We ran HSE on hexagonal Ba3CrN3 in P63/m, No. 176 (r²SCAN geometry) (remark: the structure isn't fully relaxed) and found that its ρλ along the a axis at constant λ is 2130 ×10⁻¹⁶ Ω m², its resistivity–mean free path product for transport along c, constant-λ approximation is 39.6 ×10⁻¹⁶ Ω m² and its resistivity scaling figure of merit ρλ (constant-λ approximation, from orientation-averaged σ) is 115 ×10⁻¹⁶ Ω m².
When the [Ru(C7H6N2)(H2O)5]³⁺ complex in water (octahedral, doublet, ligand bound by 1 ring N, protonated at ring N; ligand, in any protonation state: benzimidazole) is calculated with ωB97M-V/SMD//B3LYP-D4 with no outer waters, the E_HOMO is -9.188 eV, the energy of the lowest unoccupied molecular orbital (which may be diffuse) is -1.911 eV, the ΔE_solv (continuum model) is -1750.3 kJ/mol and the electric dipole moment μ (centre-of-mass origin) is 19.10 D.
When the reaction Ge-H* + SiH2Cl2 → Ge-Cl* + SiH3Cl on Si0.5Ge0.5(100)-(2×1) slab with one H adsorbed on each atom of the surface dimers (in-plane cell area 1.22 nm², pressure of the gas 10 Pa) is calculated with transition-state theory on r2SCAN+rVV10 (remark: this method missed its lab check on sticking probabilities; one random arrangement of the alloy), the lg(r_net / s⁻¹) per site, competing pathways excluded, T = 150 °C is -12.9, the lg(r_net / s⁻¹) per site, competing pathways excluded, T = 250 °C is -10.3, the lg(r_net / s⁻¹) per site, competing pathways excluded, T = 350 °C is -8.5 and the lg(r_net / s⁻¹) per site, competing pathways excluded, T = 450 °C is -7.2.
When Fe incorporated on the Zn sublattice (FeZn) in zincite (ZnO) (charge +1, spin 5/2, about C3v symmetry, nucleus: Zn with 4 O at 1.95 to 2.04 Å, 3.24 Å from the atom with the most spin, mean of 3 alike) is calculated with HSE (remark: the isotropic part lacks core polarization), the zinc-67 hyperfine interaction along the principal axis of weakest coupling is 0.04 MHz, the middle ⁶⁷Zn A-tensor principal value (ordered by magnitude) is 0.18 MHz and the ⁶⁷Zn HFC tensor eigenvalue of greatest magnitude is 0.67 MHz.
When a Cl atom (bonded to Hf; one of 3 alike) of intact adsorbed HfCl4 on fluorinated monoclinic HfO2(-111), with 18.3 F per nm² (coverage 0.76 per nm²) is calculated with HSE06 ΔSCF on r2SCAN+rVV10 geometries (remark: its lab check passed, but had no case like this; the surface is metastable, as it has a lower form; partly dissociated, with a bond stretched by over 18%; a bond of the surface opens), the Cl 2p3/2 binding energy (referenced to the vacuum level of the adsorbate-free surface, calibrated to one measured line) is 204.86 eV.
When SiMe2Cl2 adsorbed on hydroxylated α-Al2O3(0001), with 15.3 bridging OH per nm² (not dissociated, surface concentration 0.73E14 cm-2) is calculated with rev-vdW-DF2//r2SCAN+rVV10 (remark: not checked against measurements), the E_slab+ads − E_slab − E_ads,free is -0.49 eV.
When Sc-substituted SrHfO3 perovskite (2 Sc replacing Hf, 1 O vacancy, 8-f.u. cell) (lowest-energy configuration found, zero stress, space group Pm) is calculated with HSE06 on r2SCAN+rVV10 geometries (remark: not checked against measurements), the computed band gap is 4.5 eV.
When the removal of one surface atom as Pd(g) on H-adsorbed Pd(111) (θ = 1.3 H/nm², initially adsorbate-free surface) (0.79 nm² slab cell) is calculated with RPBE//r2SCAN+rVV10 (remark: not checked against measurements; an upper bound; its electronic state is in doubt; r2SCAN+rVV10's magnetism here may be an artefact), the ΔE_rem (minimum over sites found, any ligands supplied by the surface) is 3.93 eV.
We ran r2SCAN-D4//ωB97X-D3(BJ) on the gas-phase dissociative ionization e⁻ + RhCp2 → RhCp⁺ + Cp + 2 e⁻ (remark: not checked against measurements) and found that its thermochemical threshold Eth(0 K) is 10.33 eV.
We ran r2SCAN+rVV10 on monoclinic P21/c ZrO2 with 6.25% cation-site Nd doping and 1.56% of O sites vacant for charge compensation (zero stress, one Zr30Nd2O63 special quasirandom structure (SQS)) (remark: not checked against measurements) and found that its K_VRH is 154 GPa and its shear modulus (Voigt–Reuss–Hill average) is 87 GPa.
We ran r2SCAN+rVV10 on the reaction In(hfac)2* + F* → In vacancy + InF(hfac)2(g) at a top In atom (originally bonded to 3 O and 3 F) on fluorinated bixbyite In2O3(111), with 3.4 F per nm² (1.78 nm² cell) (remark: not checked against measurements; a state may be metastable) and found that its ΔE_des of the etch product is 5.08 eV.
We ran PBE0-D3(BJ) on gaseous IrCp(CO)(PF3) and found that its d_min(Ir-C), central atom to ligand is 1.841 Å, its longest Ir–C coordination distance at the Ir center is 2.282 Å, its Ir-P internuclear separation (center-ligand) is 2.129 Å, its intrinsic atomic orbital charge on the central Ir is 0.40 e and its Bader charge of the central Ir atom is 0.27 e.
When wurtzite AlN co-doped with Ca (8.33% of cation sites) and Si (8.33% of cation sites) (zero stress, one Al40Ca4Si4N48 special quasirandom structure (SQS)) is calculated with HSE (remark: not checked against measurements), the a lattice parameter is 3.142 Å and the lattice parameter c is 5.030 Å.
When a Zn atom (neighbours O at 1.96, 1.97, 2.02 and 2.09 Å; nearest metal Ga at 3.11 Å) in low-density non-crystalline InGaZnO4 (mass density 5.53 g/cm³) (defect-free, melt-quenched sample 7) is calculated with HSE06 ΔSCF on r2SCAN geometries (remark: not checked against measurements; a learned potential made the glass), the Zn 2p core-level binding energy shift relative to the Zn average in the defect-free film is 0.07 eV.
When the γ-line for a rigid shift of 1/2[1-10] on the (111) plane of cubic AlSb in F-43m, No. 216 (shuffle plane, p-type with a carrier density of 2×10²⁰ cm⁻³) is calculated with LDA on r2SCAN geometries (remark: not checked against measurements), the unstable stacking-fault energy, relaxed only along the normal is 839 mJ/m².
We ran a collision-limit estimate on ωB97M(2)//PBE0-D3(BJ) on the gas-phase reaction AuMe3(PH3) → AuMe3 + PH3 (remark: not checked against measurements) and found that its upper-limit estimate of log10(k∞ / s⁻¹) at T = 200 °C is 4.3, its upper-limit estimate of log10(k∞ / s⁻¹) at T = 300 °C is 6.6 and its upper-limit estimate of log10(k∞ / s⁻¹) at T = 400 °C is 8.2.